Calculated properties

Formula & Case & Method & Remark & Result \\
\hline
bare Co(0001) & surface Co atom (bonded to H and 9 Co; level with the adsorbate-free surface's top heavy atom; one of 2 alike) beside reacted H2 (split into 2 × H (on Co)), coverage 1.19 per nm² & RPBE ΔSCF on r2SCAN+rVV10 geometries & its calibration, in a metal, may not carry over; other products may be lower; about the mean of a spin-split line & core-level Co 2p3/2 binding energy (from the Fermi level, calibrated to one measured line) 778.20 eV \\
bare RuAl(110) & Co atom (in C10H9Co2O4; bonded to 4 C and Co, and to 2 Al and 2 Ru of the surface) of reacted dicobalt hexacarbonyl tert-butylacetylene (split into C10H9Co2O4 (on Al and Ru), 2 × CO (on Ru) and H (on Ru)), coverage 1.00 per nm² & PBEsol ΔSCF on r2SCAN+rVV10 geometries & its lab check passed, but had no case like this; its calibration, in a metal, may not carry over; other products may be lower; less sure for a transition metal in a compound & core-level Co 2p3/2 binding energy (from the Fermi level, calibrated to one measured line) 779.04 eV \\
clean Rh(111) surface & Co atom (in C2CoNO3; bonded to N and 2 C, and to 3 Rh of the surface) of reacted Co(CO)3(NO) (split into C2CoNO3 (on Rh) and CO (on Rh)), coverage 1.01 per nm² & PBEsol ΔSCF on r2SCAN+rVV10 geometries & its lab check passed, but had no case like this; its calibration, in a metal, may not carry over; other products may be lower; less sure for a transition metal in a compound & core-level Co 2p3/2 binding energy (from the Fermi level, calibrated to one measured line) 779.09 eV \\
adsorbate-free (111) surface of CoSi₂ with Si/Co/Si as its top three atomic layers & surface Co atom (bonded to H and 7 Si; 0.5 Å below the adsorbate-free surface's top heavy atom) beside reacted HI (split into I (on Co and Si) and H (on Co)), coverage 0.91 per nm² & r2SCAN ΔSCF on r2SCAN+rVV10 geometries & its lab check passed, but had no case like this; its calibration, in a metal, may not carry over; other products may be lower & core-level Co 2p3/2 binding energy (from the Fermi level, calibrated to one measured line) 778.51 eV \\
dehydrated amorphous SiO₂ with strained, exposed Si sites and 1.4 free OH/nm² & Co atom (in C7H5CoO2; bonded to 7 C, and to Si of the surface) of reacted CoCp(CO)2 (inserted into a surface Si-O bond), coverage 0.69 per nm² & PBEsol ΔSCF on r2SCAN+rVV10 geometries & its lab check passed, but had no case like this; one small patch, and a learned potential made the glass; the surface is metastable, as it has a lower form; its calibration, in a metal, may not carry over; other products may be lower; less sure for a transition metal in a compound & core-level Co 2p3/2 binding energy (from the vacuum level of the adsorbate-free surface, calibrated to one measured line) 786.81 eV \\
bare (001) surface of C54-TiSi₂ & Co atom (bonded to 7 C, and to Si and Ti of the surface) of intact adsorbed CoCp(CO)2, coverage 0.64 per nm² & PBEsol ΔSCF on r2SCAN+rVV10 geometries & its lab check passed, but had no case like this; the thin slab distorts; the surface is metastable, as it has a lower form; its calibration, in a metal, may not carry over; at best metastable, as a reacted form is lower; a bond of the surface opens; less sure for a transition metal in a compound & core-level Co 2p3/2 binding energy (from the Fermi level, calibrated to one measured line) 779.39 eV \\
clean W(110) surface & Co atom (in C6H5CoO; bonded to 6 C, and to 3 W of the surface) of the adsorbed product of the step CoCp(CO)2 → Co(C5H5)(CO)* + CO*, coverage 0.88 per nm² & RPBE ΔSCF on r2SCAN+rVV10 geometries & its lab check passed, but had no case like this; its calibration, in a metal, may not carry over; the product may have lower forms; less sure for a transition metal in a compound & core-level Co 2p3/2 binding energy (from the Fermi level, calibrated to one measured line) 779.02 eV \\
gaseous dicarbonyl(cyclopentadienyl)cobalt (CoCp(CO)2) & Co atom (bonded to 7 C), isolated molecule & r2SCAN ΔSCF on r2SCAN+rVV10 geometries & its calibration, in a metal, may not carry over; less sure for a transition metal in a compound & core-level Co 2p3/2 binding energy (from the vacuum level, calibrated to one measured line) 786.47 eV \\
bare Cu(111) & Co atom (bonded to 7 C, and to Cu of the surface) of intact adsorbed CoCp(CO)2, coverage 1.14 per nm² & PBEsol ΔSCF on r2SCAN+rVV10 geometries & its lab check passed, but had no case like this; its calibration, in a metal, may not carry over; less sure for a transition metal in a compound & core-level Co 2p3/2 binding energy (from the Fermi level, calibrated to one measured line) 779.17 eV \\